AM05 run on Ru3Sr2O8(110) surface [C2/m, monoclinic], 10.8 Å thick film (remark: doubtful: it includes the strain energy of another functional's geometry) finished: surface formation energy = 0.83 J m-2
SevenNet-l3i5+D3(BJ) (machine-learned potential) run on MnKRbF6(110) surface [F-43m, cubic], 11.8 Å thick film finished: surface formation energy = 0.29 J m-2
HISS run on PtTe [P42/mmc], (101) surface, 13.6 Å film (remark: doubtful: it includes the strain energy of another functional's geometry) finished: surface formation energy = 0.68 J m-2
PET-OMat-S (machine-learned potential) run on Nb3B2(101) surface [P4/mbm, tetragonal], 7.2 Å thick film finished: surface formation energy = 3.14 J m-2
r²SCAN+SOC run on Zn2Ir3Y3Mg(010) surface [Amm2, orthorhombic], 18.3 Å thick film (remark: doubtful: it includes the strain energy of another functional's geometry) finished: surface formation energy = 1.50 J m-2
DFT-PBEsol run on ordered PbSe0.5Te0.5(100) surface [Pmn21, orthorhombic], 11.1 Å thick film finished: surface formation energy = 0.39 J m-2
PET-OMat-S (machine-learned potential) run on Mg2GeSe4(101) surface [I-42m, tetragonal], 15.7 Å thick film finished: surface formation energy = 0.27 J m-2
r²SCAN+SOC run on Zn2GeTe4(101) surface [I-42m, tetragonal], 16.0 Å thick film (remark: doubtful: it includes the strain energy of another functional's geometry) finished: surface formation energy = 0.26 J m-2
DFT-PBEsol run on GeTe2 (germanium ditelluride) [C2/c, monoclinic], (001) facet, 20.1 Å thick film finished: surface formation energy = 0.38 J m-2
DFT-PBEsol run on AgCa2N(001) surface [Cmcm, orthorhombic], 9.8 Å thick film finished: surface formation energy = 0.66 J m-2
SG4 run on BiSnAg2Au2(100) surface [I4mm, tetragonal], 8.3 Å thick film (remark: doubtful: it includes the strain energy of another functional's geometry) finished: surface formation energy = 0.86 J m-2
DFT (LDA) run on CuSbTe [Pnma], (110) surface, 8.2 Å film (remark: doubtful: it includes the strain energy of another functional's geometry) finished: surface formation energy = 0.57 J m-2
DFT (LDA) run on Al2MgGeO6(110) surface [C2/c, monoclinic], 12.5 Å thick film (remark: doubtful: it includes the strain energy of another functional's geometry) finished: surface formation energy = 1.15 J m-2
DFT (r2SCAN) run on NbO2 (niobium dioxide) [P-1, triclinic], (100) facet, 8.3 Å thick film finished: surface formation energy = 0.94 J m-2
PET-OMat-S (machine-learned potential) run on SnHfSc(100) surface [P4/nmm, tetragonal], 10.5 Å thick film finished: surface formation energy = 1.46 J m-2
DFT (r2SCAN) run on CuSc4Mg3(110) surface [P4/mmm, tetragonal], 9.2 Å thick film finished: surface formation energy = 1.20 J m-2
hybrid DFT (HSE06) run on MnMo2V6(010) surface [C2/m, monoclinic], 4.3 Å thick film (remark: doubtful: it includes the strain energy of another functional's geometry) finished: surface formation energy = 3.04 J m-2
DFT-PBEsol run on AlCuAgTi(110) surface [P4mm, tetragonal], 8.0 Å thick film finished: surface formation energy = 1.66 J m-2
vdW-DF3-opt1 run on SnCs2Br4I2(100) surface [I4/mmm, tetragonal], 11.9 Å thick film (remark: doubtful: it includes the strain energy of another functional's geometry) finished: surface formation energy = 0.17 J m-2
r²SCAN+SOC run on Zr5Se4(110) surface [I4/m, tetragonal], 7.3 Å thick film (remark: doubtful: it includes the strain energy of another functional's geometry) finished: surface formation energy = 0.54 J m-2
DFT-PBEsol run on Hf4SiP(101) surface [P4/mcc, tetragonal], 10.1 Å thick film finished: surface formation energy = 2.31 J m-2
MACE-MPA-0 (machine-learned potential) run on CoW(10-10) surface [R-3m, rhombohedral], 3.9 Å thick film finished: surface formation energy = 2.56 J m-2
DFT (r2SCAN) run on CoRuMgSi(110) surface [F-43m, cubic], 8.2 Å thick film finished: surface formation energy = 1.91 J m-2
PET-OMat-S (machine-learned potential) run on HfTe(11-20) surface [P-6m2, hexagonal], 5.5 Å thick film finished: surface formation energy = 0.79 J m-2
hybrid DFT (HSE06) run on Bi4Sn2In5(100) surface [P2/m, monoclinic], 8.3 Å thick film (remark: doubtful: it includes the strain energy of another functional's geometry) finished: surface formation energy = 0.28 J m-2
DFT (r2SCAN) run on Rb2CdF2Cl2 [I4/mmm], (100) surface, 9.1 Å film finished: surface formation energy = 0.30 J m-2
hybrid DFT (HSE06) run on IrPt2 [P-3m1], (10-10) surface, 21.5 Å film (remark: doubtful: it includes the strain energy of another functional's geometry) finished: surface formation energy = 2.06 J m-2
vdW-DF3-opt1 run on MgPd2Zn [P4/mmm], (110) surface, 6.2 Å film (remark: doubtful: it includes the strain energy of another functional's geometry) finished: surface formation energy = 1.44 J m-2
DFT (r2SCAN) run on Ag3Cu [P4/nmm], (100) surface, 4.3 Å film finished: surface formation energy = 1.20 J m-2
DFT (r2SCAN) run on Sr2P2O7 (strontium pyrophosphate) [C2/m, monoclinic], (110) facet, 5.7 Å thick film finished: surface formation energy = 0.71 J m-2
vdW-DF-cx run on IrRu3(11-20) surface [P-6m2, hexagonal], 8.1 Å thick film (remark: doubtful: it includes the strain energy of another functional's geometry) finished: surface formation energy = 4.20 J m-2
HISS run on PtRu2Ti3(101) surface [P4/mmm, tetragonal], 5.9 Å thick film (remark: doubtful: it includes the strain energy of another functional's geometry) finished: surface formation energy = 2.69 J m-2